DFT results

crystal & symmetry & method & result \\
\hline
CsPo$_2$O$_6$ & No. 227 & r²SCAN & avg. Bader vol. (Cs) 39.7 Å³; avg. Bader vol. (Po) 12.6 Å³; avg. Bader vol. (O) 16.4 Å³ \\
AlP & No. 136 & r²SCAN & avg. Bader vol. (Al) 6.4 Å³; avg. Bader vol. (P) 36.6 Å³ \\